Computed values

| Compound | Symmetry | Case | Theory | Remark | Result | experimental value |
|---|---|---|---|---|---|---|
| Ti₂W₃ | C2/m, monoclinic | (1 0 0)-oriented surface, d_slab = 19.3 Å | DFT-PBE | - | work function φ 4.0 eV | - |
| indium gallium zinc oxide | R3m, rhombohedral | neutral Ga interstitial, 28 atoms per supercell | DFT-PBE | - | calculated largest gap near E_F 0.626 eV; calculated occupied-unoccupied gap 0.000 eV | undoped InGaZnO4 (phase not stated): band gap 3.4 eV |
| LiSrTiH6 | F-43m | - | revPBE | - | max. atomic spin moment m_s 0.528 μB | - |
| molybdenum | - | Fe at a substitutional site, 12.5% Fe doping | DFT-PBE | - | average DOS within approximately ±0.4 eV of the Fermi level 0.772 states/eV per atom; spin polarization ratio near the Fermi energy 8.36 %; total spin moment m_s of the cell 2.042 μB; max. atomic spin moment m_s 2.152 μB | - |
| In₆LaLi | P4/mmm, tetragonal | - | DFT-PBEsol | - | a-axis length 4.648 angstrom; c-axis length 8.969 angstrom | - |
| diamond cubic Si | Fd-3m | - | GFN1-xTB (tight binding) | - | highest Γ-point phonon frequency of the simulation cell 439.9 cm-1 | - |
| hexagonal WO3 | P6/mmm | (11-20) surface, 5.0 Å film | AM05 | doubtful: it includes the strain energy of another functional's geometry | surface energy 2.0 J/m² | - |
| chalcopyrite copper thiogallate | - | (1 1 0)-oriented surface, d_slab = 9.4 Å | DFT-r2SCAN | doubtful | min. internuclear distance 2.168 angstrom | - |
| GaS₃Sb₃SeTe₂ | Cm, monoclinic | two-dimensional structure, thickness 1 layer | r2SCAN+D3(BJ) | doubtful | EA 5.1 eV | - |
| Ca4Bi2O | I4/mmm | Te substituting for Bi, 25% Te | DFT (LDA) | - | calculated largest gap near E_F 0.907 eV; calculated occupied-unoccupied gap 0.000 eV | - |
| As₉Ba₇Ga₄ | Pmmn, orthorhombic | substitutional Si on the As site (site 5 of 5), 1-in-18 replacement | PET-OMAD-S (machine-learned potential) | - | substitutional energy 1.8 eV | - |
| HfSSe | P3m1, trigonal | two-dimensional structure, number of layers: 4 | LAK | - | calculated minimum direct energy gap 2.012 eV | - |
| NiAs-type titanium monosulphide | - | substitutional Pb on the Ti site, 1-in-18 replacement | DFT-PBEsol | - | average DOS within approximately ±0.4 eV of the Fermi level 0.698 states/eV per atom | - |
| MgSSeSn | R3m, rhombohedral | (11-20)-oriented surface, d_slab = 3.9 Å | DFT (LDA) | - | surface energy 0.3 J/m² | - |
| GeMg₂N₄Si | Pc, monoclinic | substitutional Bi on the Ge site, 1-in-4 replacement | DFT-PBEsol | - | a-axis length 5.156 angstrom; unit cell dimension b 5.497 angstrom; c-axis length 8.366 angstrom; avg. dopant–NN distance (4 neighbors) 2.197 angstrom; atomic volume change ΔΩ/Ω_0 4.013 % | - |
| hexagonal trinickel nitride | - | neutral N-site vacancy, 24-atom simulation cell, Ni-rich chemical potentials | DFT (LDA) | doubtful: it includes the strain energy of another functional's geometry | defect formation energy 1.0 eV | - |